Task: estimate the PBE0-D3(BJ)//ωB97X-D3(BJ) result for gaseous GeH2(NH3) (name: amminedihydridogermanium) (remark: not checked against measurements).
Answer: first vertical ionization energy 7.84 eV, AIE 7.26 eV, adiabatic electron affinity EA_ad (anion fragments into a weakly bound complex) 0.43 eV and vertical electron detachment energy of the weakly bound anionic fragment complex 1.37 eV

Q: What does RPBE on r2SCAN geometries give for vacancy-assisted aluminum migration in hexagonal pentatitanium trisilicide (Ti5Si3) in P6_3/mcm (on Ti's site, paired with a vacancy of Ti) (remark: not checked against measurements)?
A: The solute–vacancy binding enthalpy at 0 K (positive when the pair is bound) is 0.18 eV.

Q: What does HSE06 on r2SCAN+rVV10 geometries give for wurtzite AlN with Sc on 33.3% of the cation sites ((0001) film at -2% biaxial strain, one quasi-random Al32Sc16N48 cell, lowest unconstrained path found for polarization reversal in 48 formula units) (remark: not checked against measurements)?
A: The polarization switching barrier is 63.3 meV per formula unit.

Q: What does LAK on r2SCAN geometries give for an O atom (neighbours Zn at 1.90 Å (which has 3 O), Zn at 2.00 Å (4 O), In at 2.05 Å (4 O); 2.77 Å from the defect) at an O vacancy holding one H (charge 0; as H on metal; the missing O was bonded to 1 In and 3 Zn; nearest metals Zn at 1.9 Å, Zn at 2.0 Å, In at 2.2 Å, Zn at 2.2 Å and Zn at 3.1 Å) in amorphous In-Ga-Zn-O (In:Ga:Zn = 5:1:6) (remark: not checked against measurements; a learned potential made the glass; it may ionize in a larger cell; this form is never the stable one in HSE06)?
A: The ¹⁷O a_iso is -58.3 MHz, the principal ¹⁷O hyperfine coupling constant of smallest magnitude is -53.8 MHz, the intermediate-magnitude ¹⁷O A-tensor principal component is -54.5 MHz and the ¹⁷O hyperfine tensor eigenvalue of greatest magnitude is -66.7 MHz.

Task: estimate the HSE06 ΔSCF on r2SCAN+rVV10 geometries result for a Cl atom (bonded to Al of the surface) of reacted HCl (split into Cl (on Al) and H (on O)) on bare (0001) surface of α-Al2O3 (coverage 0.73 per nm²) (remark: not checked against measurements; other products may be lower).
Answer: E_B(Cl 2p3/2) − E_B(Cl 2p3/2, Cl bonded to H in HCl gas) -3.77 eV

Q: What does transition-state theory on ωB97M-V//r2SCAN+rVV10 give for the etch step (*O)2SiF2 + HF(g) + H2O(g) → (*O)SiF3 + *OH + H2O(g) (HF breaking the Si-O back bond, with H2O as the proton's relay; once the site has reacted with 1 HF) on amorphous SiO2 with 4.1 OH per nm² (at a site where one Si atom starts bonded to F at 1.57, F at 1.57, O at 1.61, O at 1.61 Å, 1.45 nm² cell) (remark: r2SCAN+rVV10 missed its lab check on barriers; one patch of a glass that a learned potential made; one site of one small amorphous model; the surface is metastable, as it has a lower form)?
A: The log10 k_ads→TS (s⁻¹) at 25 °C, adsorbed state as reactant is -2.4, the log10 k_ads→TS (s⁻¹) at 250 °C, adsorbed state as reactant is 3.5 and the log10 k_ads→TS (s⁻¹) at 600 °C, adsorbed state as reactant is 6.6.

Q: What does DFT-r2SCAN give for an In atom (neighbours O at 2.06, 2.14, 2.22 and 2.28 Å; H at 1.77 Å; nearest metal Zn at 3.04 Å; 1.77 Å from the defect) at an O vacancy holding two H (charge 0; as two H on metals; the missing O was bonded to 3 In and 1 Zn; nearest metals In at 2.1 Å, Zn at 2.1 Å, In at 2.2 Å, In at 2.6 Å and Zn at 2.9 Å) in amorphous In-Zn-O with In:Zn = 1:3 (remark: not checked against measurements; a learned potential made the glass; with the core hole its sign may differ)?
A: The initial-state In 1s core-level shift (CLS) from the mean In binding energy in the defect-free film is 0.28 eV and the initial-state ΔBE(In 1s) vs. the same atom without the defect is 0.11 eV.

Q: What does rev-vdW-DF2 give for the reaction Ta(N(CH3)2)N* + H* → TaN* + HN(CH3)2* on N-terminated ε-TaN(10-11) (remark: the saddle is only one stage's, and another may be higher; a lower path, on which other bonds change too, may exist; DFT didn't follow the whole path)?
A: The Ta-N separation at the saddle point for the dissociating bond is 2.31 Å, the N-H bond length in the transition state (forming bond) is 1.27 Å, the absolute value of the transition-state imaginary frequency, frozen slab is 894 cm^-1, the net atomic Bader charges summed over the adsorbate in the transition state is -0.13 e and the ΔE_ZPE‡ for the forward reaction is -0.03 eV.

Task: estimate the RPBE result for Zn_Ru at the Σ3 (112)[1-10] STGB in CsCl-type RuAl (one solute atom per 0.87 nm²) (remark: not checked against measurements).
Answer: change in ideal work of separation per segregant atom, Rice-Wang thermodynamic model, segregant at its most favourable site on either fracture surface (negative if embrittling) -1.31 eV

Q: What does optB88-vdW on rev-vdW-DF2 geometries give for an ordered monolayer of the phosphonic acid C2H7O3P (R-PO(OH)2 → RPO3H* + ½ H2, R = ethyl) on bare W(110) (remark: this kind of calculation missed its lab check)?
A: The surface density that minimises the energy per adsorbed molecule (3.54, 4.04 and 4.72 compared) is 4.72 molecules/nm².

Q: What does DFT-PBEsol give for Mg-doped rocksalt ZnO with 58.3% of the cation sites substituted (stress-free, one quasi-random Mg28Zn20O48 cell) (remark: the same calculation in r2SCAN+rVV10 missed its lab check)?
A: The energy difference from the wurtzite phase, E − E_wurtzite is -42.2 meV per formula unit.

Q: What does ωB97M(2)//PBE0-D3(BJ) give for the gas-phase reaction B(OEt)3 + H2S → B(OEt)2(SH) + EtOH (remark: not checked against measurements)?
A: The enthalpy of reaction at 298 K is 69.4 kJ mol⁻¹.